Simulation summary

r²SCAN+rVV10 run on O2* on m-HfO2(001) fluorinated with 7.6 bridging F per nm², molecular adsorbate, areal density 0.95 nm⁻² (remark: one of several forms of this termination; the surface is metastable, as it has a lower form) finished: shortest bond length between an O atom of the adsorbate and an Hf atom of the surface = 2.65 angstrom, largest Δd(O-O) on adsorption = -0.001 angstrom